DFT results

With r2SCAN+rVV10, we obtain for B substituting for N (next to 6 W) in W3MoN4 (Cm) (1 in 12) (remark: doubtful: it includes the strain energy of another functional's geometry) a ΔE$_{sub}$ of -1.19 eV.
With PBE, we obtain for cinnabar mercury telluride(10-10) (t$_{film}$ = 10.9 Å) a surface energy of 0.14 J/m².
Calculations on Ag$_{7}$Au$_{5}$In$_{2}$Sn$_{2}$ (I-42m) with PBEsol yield a formation energy of -0.09 eV/atom.
With PBE, we obtain for Ta$_{3}$TiGe$_{2}$Si$_{6}$ (C2) a V/N of 15.0 Å³/atom.
Calculations on neutral V$_{\mathrm{Cd}}$ in Li$_{2}$AuCd (Fm-3m) (32 atoms per supercell) with r2SCAN yield a density of states within about 0.4 eV of the Fermi energy of 0.292 states/eV per atom.
Calculations on TiWNi$_{4}$(100) (C2/m) (t$_{film}$ = 11.7 Å) with PBE yield a density of states within about 0.2 eV of the Fermi energy of 0.950 states/eV per atom.
With rev-vdW-DF2, we obtain for neutral Sn$_{\mathrm{Bi}}$ in SnBiSbTe$_{4}$ (R3m) (28 atoms per supercell) a mean outward relaxation of the nearest neighbours around the defect of -0.006 Å and a maximum host-atom displacement of 0.119 Å.
With r2SCAN, we obtain for Si$_{5}$C$_{2}$Ge$_{3}$(010) (Cm) (t$_{film}$ = 5.3 Å) (remark: doubtful: the cell's symmetry or starting geometry may have kept it from a lower structure) a density of states within about 0.2 eV of the Fermi energy of 0.323 states/eV per atom.